At the PBEsol on HSE06 geometries level, an iron-for-gallium substitution adjacent to an arsenic-for-nitrogen substitution in alpha-GaN (charge 0, spin 5/2, about C3v symmetry) shows a net unpaired spin on all arsenic atoms combined of 0.20 electrons, a net unpaired spin on all iron atoms combined of 3.66 electrons, a net unpaired spin on all gallium atoms combined of 0.26 electrons and a net unpaired spin on all nitrogen atoms combined of 0.88 electrons.